First-principles data

GdMg3 (Fm-3m, cubic), (110) surface, t_film = 7.7 Å by LDA (VWN) (remark: not the ground state) => net moment 1.87 μB per atom
Al4AsIn3P6 (Cm, monoclinic), Ge on the Al site (Ge_Al) (site 3 of 4), site fraction 1/12 by DFT-LDA (remark: doubtful: it includes the strain energy of another functional's geometry) => substitution energy 1.80 eV
SbScSr (P4/nmm, tetragonal), (100) surface, t_film = 11.3 Å by WC => density of states within about 0.2 eV of the Fermi level 1.147 states/eV per atom
Cd2SSe2TeZn2 (Amm2, orthorhombic) by GGA-PBEsol => hole mass (harmonic mean over directions) 0.153 m_e, energy of mixing from Cd4SSe2Te and Zn4SSe2Te in the Amm2 structure 13.64 meV/atom, shear modulus (Hill average) 20.23 GPa, Young's modulus (Hill average) 54.16 GPa, highest zone-centre vibration of the computed cell 254.2 cm⁻¹, Poisson's ratio (Hill average) 0.338
strontium metasilicate (SrSiO3) (Pna21, orthorhombic) by HSE => calculated widest gap near the Fermi level 6.039 eV, calculated gap between filled and empty levels 6.039 eV
GeSi3C (R-3m) by PET-OMat-S (machine-learned potential) => volume 17.4 Å³ per atom
MnPd14Ti (P4/mmm, tetragonal), neutral C in an interstitial position (C_i), 32-site supercell by GGA-PBEsol => density of states within about 0.4 eV of the Fermi level 0.932 states/eV per atom, spin polarisation near the Fermi level 0.53 %, largest spin moment on one atom 3.779 μB
HgO3V (P-1, triclinic) by HSE06+D3(BJ) (remark: doubtful) => hole mass (harmonic mean over directions) 0.819 m_e
ScZn2 (P63/mmc, hexagonal), Cd on the Zn site (Cd_Zn) (6-fold site), site fraction 1/24 by r²SCAN => density of states within about 0.4 eV of the Fermi level 0.753 states/eV per atom
InGa5As4Sb2 (P3m1), neutral Ga vacancy (site 2 of 5), 36-atom cell, from the pure elements by GGA-PBEsol (remark: doubtful) => defect formation energy 1.67 eV
AlTi2 (I4/mmm, tetragonal), neutral Al vacancy (V_Al), 27-site supercell by r²SCAN => density of states within about 0.4 eV of the Fermi level 0.732 states/eV per atom
ordered Mg0.125Cd0.875O (P3m1, trigonal), Zn on the Cd site (Zn_Cd) (site 2 of 3), site fraction 1/21 by SevenNet-0 (machine-learned potential) => substitution energy -0.72 eV
Ti6CuTe2 (P-62m), (10-10) surface, 6.1 Å film by r2SCAN+SOC => work function 3.67 eV
AlB2N3 (Pm), neutral N vacancy (site 2 of 6), 48-atom cell by MGGAC => net spin moment of the cell 0.995 μB, largest spin moment on one atom 0.182 μB
Ge3Si2Sn (Pm, monoclinic), Ga on the Si site (Ga_Si) (site 4 of 4), 12.5% Ga doping by GGA-PBEsol => calculated gap between filled and empty levels 0.000 eV
CaIn4NaNi4 (P-1, triclinic) by GAM => density of states within about 0.4 eV of the Fermi level 0.670 states/eV per atom
ordered In0.8Ga0.2P (I-4, tetragonal), (100) surface, t_film = 9.1 Å by r²SCAN => electron affinity 3.54 eV
Co2CuNi3Pt (P-1, triclinic) by HSE => net moment 0.98 μB per atom
Ba2PtAl (R3m), (11-20) surface, 4.4 Å film by PET-MAD-S 1.6 (machine-learned potential) => surface energy 0.48 J/m²
BaTa2O6 (P-31m) by MACE-MPA-0 (machine-learned potential) => shear modulus (Hill average) 39.76 GPa, Young's modulus (Hill average) 103.5 GPa, elastic constant C11 208.3 GPa, elastic constant C12 106.4 GPa, elastic constant C13 37.79 GPa, elastic constant C33 94.15 GPa
AgF4Pd (C2/c, monoclinic), S on the F site (S_F) (2-fold site), site fraction 1/16 by GGA-PBEsol => substitution energy 0.70 eV
Mo5W7 (Cmmm, orthorhombic) by WC => density of states within about 0.4 eV of the Fermi level 0.559 states/eV per atom
Al7NiRu6 (R-3, rhombohedral), Sn on the Al site (Sn_Al) (next to 2 Ni and 6 Ru), site fraction 1/14 by r²SCAN => substitution energy 1.35 eV
Zn3Ga5 (R-3m), neutral Ga vacancy (next to 6 Ga), 32-atom cell, Ga-rich by GGA-PBEsol (remark: doubtful) => defect formation energy 0.04 eV